DFT results

Crystal & Symmetry & System & Theory & Remark & Result \\
\hline
K2TeO3 & P-3 & H interstitial (H_i) & r2SCAN with HSE06 band edges & - & transition level above valence band (+1/0) 2.40 eV; transition level below conduction band (+1/0) 2.36 eV \\
PdSeO3 & P2_1/m & Li interstitial (Li_i) & HSE & - & transition level above valence band (+1/0) 2.41 eV; transition level below conduction band (+1/0) 0.43 eV \\
SrO2 & Pnma & N on the O site (NO), site 4c at 0.37 0.25 0.57 & HSE & - & transition level above valence band (+1/0) 0.65 eV; transition level below conduction band (+1/0) 3.60 eV; transition level above valence band (0/-1) 3.31 eV; transition level below conduction band (0/-1) 0.95 eV \\
CdCsAsSe3 & P2_1/c & Se vacancy defect (VSe), site 4e at 0.21 0.11 0.47 & HSE & further charges may be stable & transition level above valence band (+2/+1) 0.76 eV; transition level below conduction band (+2/+1) 2.07 eV; transition level above valence band (+1/0) 1.03 eV; transition level below conduction band (+1/0) 1.80 eV \\
ZnCdTe2 & Cm & In on the Cd site (InCd), site 2a at 0 0 0 & HSE & further charges may be stable & transition level above valence band (+1/-1) 1.75 eV; transition level below conduction band (+1/-1) 0.09 eV \\
L-Mg2NF & - & native Mg interstitial (Mg_i) & DD-RSH-CAM & further charges may be stable & transition level above valence band (+2/0) 4.04 eV; transition level below conduction band (+2/0) 0.84 eV \\
Ga4CdAs4S & R3m & Ga vacancy defect (VGa), site 3a at 0 0 0.6 & HSE & - & transition level above valence band (-2/-3) 0.92 eV; transition level below conduction band (-2/-3) 0.32 eV \\
Bi2Si3O9 & P6_3/m & Pb on the Bi site (PbBi) & r2SCAN with HSE06 band edges & - & transition level above valence band (0/-1) 1.39 eV; transition level below conduction band (0/-1) 3.70 eV \\